First-principles data

aluminum nitride (AlN), Tc_Al, charge -2, spin 2, about Cs symmetry, nucleus: Tc with 4 N at 2.13 to 2.28 Å, part of the defect and with the most spin by DD-PBE0 on HSE06 geometries (remark: not checked against measurements) → quadrupole coupling eQVzz/h of ⁹⁹Tc 34.0 MHz
rutile germanium dioxide, Tc_Ge, charge +2, spin 1/2, about D2h symmetry, nucleus: Tc with 6 O at 1.88 Å, part of the defect and with the most spin by r2SCAN on HSE06 geometries (remark: not checked against measurements; the sign means little, as η is near 1) → quadrupole coupling eQVzz/h of ⁹⁹Tc -34.2 MHz